Calculated properties

Crystal  System  Method  Remark  C 1s binding energy shift with respect to C bonded to 3 H and Si in gaseous methoxytrimethylsilane [eV]
bare (-111) surface of monoclinic HfO$_2$  C atom (bonded to 3 H and Si; one of 3 alike) of intact adsorbed SiMe3(OMe), adsorbed at an areal density of 0.76/nm²  HSE06 ΔSCF on r2SCAN+rVV10 geometries  not checked against measurements  0.38